DFT results

Within DFT (PBEsol), an ordered Sn0.5Ge0.5O2(100) slab in Cmmm, No. 65 (9.7 Å film) is found to have an ionization potential of 7.8 eV.